Calculated properties

1. CaPbTe2 in P4/mmm: HSE calculated E_gap 1.4 eV
2. TaSn2 in P6222: HSE calculated E_gap 0.0 eV
3. WAs in Cmcm: mBEEF calculated E_gap 0.0 eV
4. MnFeGe2 in P4/mmm, -2.25% biaxial strain in the (100) plane, other dimensions held: PBEsol+DMFT calculated E_gap 0.0 eV
5. monoclinic In₃Te₄ in No. 12: BEEF-vdW calculated E_gap 0.0 eV
6. BaNbS3 in Pm-3m, +1% biaxial strain in the (001) plane: r2SCAN+SOC calculated E_gap 0.0 eV
7. hexagonal PtAg₃ in No. 194, initial structure: P63/mmc: r2SCAN+SOC calculated E_gap 0.0 eV
8. monoclinic Zn₂Si₂PSb₂As in No. 5, biaxially strained by +1.5% in the (001) plane: r2SCANh calculated E_gap 1.1 eV